{"compound": "zinc-blende GaAs", "space_group": "F-43m", "system": "(110) surface, 18.3 Å film", "method": "PBE", "surface energy [J m-2]": 0.57, "expt.": "surface energy 0.73 J/m² (single crystal, (110) face, indentation bend fracture)"}
{"compound": "trigonal AlGaInSb₃", "space_group": "P3m1", "system": "(112̄0) face, 8.9 Å film", "method": "LDA", "remark": "doubtful: it includes the strain energy of another functional's geometry", "surface energy [J m-2]": 0.58}
{"compound": "Ga3Al2As5", "space_group": "R3m", "system": "(11-20) surface, 8.1 Å film", "method": "MACE-MPA-0+D3(BJ) (machine-learned potential)", "surface energy [J m-2]": 0.85}
{"compound": "hexagonal rubidium graphite", "space_group": "P6/mmm", "system": "(101̄0) face, 8.6 Å film", "method": "LDA", "remark": "doubtful: it includes the strain energy of another functional's geometry", "surface energy [J m-2]": 3.02}
{"compound": "orthorhombic Ca₂Sr₂SiGe", "space_group": "Pmn2₁", "system": "(100) face, 9.8 Å film", "method": "PBEsol", "surface energy [J m-2]": 0.78}
{"compound": "Cs2PtCl3I3", "space_group": "R3m", "system": "(11-20) surface, 4.0 Å film", "method": "SevenNet-l3i5 (machine-learned potential)", "surface energy [J m-2]": 0.04}
{"compound": "tetragonal HgNa₂O₂", "space_group": "I4/mmm", "system": "(110) face, 7.4 Å film", "method": "MACE-MPA-0 (machine-learned potential)", "surface energy [J m-2]": 0.24}
{"compound": "ReSTe", "space_group": "F-43m", "system": "(001) surface, 15.0 Å film", "method": "PBE", "remark": "doubtful: it includes the strain energy of another functional's geometry", "surface energy [J m-2]": 0.49}
{"compound": "WC-type tantalum carbide", "system": "(112̄0) face, 6.0 Å film", "method": "RPBE", "remark": "doubtful: it includes the strain energy of another functional's geometry", "surface energy [J m-2]": 2.58, "expt.": "TaC (phase not stated): mean surface energy 1.29 J/m² (1373 K)"}
{"compound": "monoclinic AlInO₃", "space_group": "Cc", "system": "(010) face, 6.1 Å film", "method": "PBEsol", "surface energy [J m-2]": 1.28}
{"compound": "Zr₂CSn MAX phase", "system": "(112̄0) face, 8.4 Å film", "method": "PBE", "remark": "doubtful: it includes the strain energy of another functional's geometry", "surface energy [J m-2]": 1.87}
{"compound": "α-quartz silica", "space_group": "P3₁21", "system": "(0001) face, 10.9 Å film", "method": "LDA", "remark": "doubtful: it includes the strain energy of another functional's geometry", "surface energy [J m-2]": 2.55, "expt.": "SiO2 (quartz, P3121): mean surface energy 0.78 J/m² (powder)"}
{"compound": "trigonal Co₂Fe", "space_group": "P3̄m1", "system": "(0001) face, 18.2 Å film", "method": "SevenNet-0 (machine-learned potential)", "surface energy [J m-2]": 1.28}
{"compound": "rhombohedral ordered Cd₀.₂Zn₀.₈Se", "space_group": "R3m", "system": "(112̄0) face, 4.0 Å film", "method": "PBE", "remark": "doubtful: it includes the strain energy of another functional's geometry", "surface energy [J m-2]": 0.21}
{"compound": "trigonal CSi₇", "space_group": "P3m1", "system": "(112̄0) face, 9.1 Å film", "method": "Tersoff (force field)", "surface energy [J m-2]": 0.77}
{"compound": "scheelite-type hafnium germanate", "system": "(001) face, 7.9 Å film", "method": "SevenNet-l3i5 (machine-learned potential)", "surface energy [J m-2]": 0.89}